First-principles data

Calculations on the (100) surface of Ti2MoGa2 [P4/mbm] (13.5 Å film) with SevenNet-0 (machine-learned potential) yield a surface energy of 1.95 J/m2.

Calculations on Sn replacing Al (site 2 of 3) in Ga5Al3N7P [Cm] (sublattice concentration 1/6) with DFT-r2SCAN yield a calculated gap between filled and empty levels of 0.000 eV.

Calculations on CsLi2YBr6 [P1] with DD-r2SCANH yield a calculated widest gap near the Fermi level of 7.478 eV and a calculated gap between filled and empty levels of 7.478 eV.

With TASK, we obtain for the (100) surface of zircon-type holmium orthovanadate (film 7.1 angstroms in thickness) a largest spin moment on one atom of 3.875 μB.

With PET-OMAD-S (machine-learned potential), we obtain for Ta8Rh2GaSn [P422] a shear modulus (Hill average) of 65.85 GPa, a Young's modulus (Hill average) of 178.0 GPa, a highest zone-centre vibration of the computed cell of 315.9 cm⁻¹, a Poisson's ratio (Hill average) of 0.351, a longitudinal speed of sound in a polycrystal of 4.402 km/s and a transverse speed of sound in a polycrystal of 2.108 km/s.

Calculations on the (11-20) surface of AuAg4In [P3m1] (film 5.9 angstroms in thickness) with DFT-PBEsol yield a work function of 4.39 eV.

With DFT-HSE06, we obtain for the (001) surface of PtCu2 [I4_1/amd] (film 22.3 angstroms in thickness) (remark: doubtful: it includes the strain energy of another functional's geometry) a surface energy of 1.70 J/m2.

With DFT-r2SCAN, we obtain for the (11-20) surface of AgCuF6 [R-3] (7.9 Å film) a net moment of 0.00 μB/atom.

Calculations on the (11-20) surface of Cr2ZnC [R-3m] (film 8.4 angstroms in thickness) with N12 yield a net moment of 0.42 μB/atom.

With DFT-r2SCAN, we obtain for a neutral Al-on-Pt antisite defect in YPt2Al [R-3m] (periodic cell with 32 atoms) (remark: doubtful: the cell, or its vacuum, may be too small for this result) a mean outward shift of the defect site's first shell of neighbours of 0.068 Å and a largest shift of a host atom of 1.245 Å.

With rVV10, we obtain for a sheet of TaS5 [P21/m] (2 layers) a density of states within about 0.2 eV of the Fermi level of 0.313 states/eV per atom.

Calculations on the neutral In vacancy (site 2 of 3) in In3Ga3N4As2 [P3m1] (36-site supercell, all Δμ = 0 relative to the elemental phases) with DFT-r2SCAN yield a defect formation energy of 1.09 eV.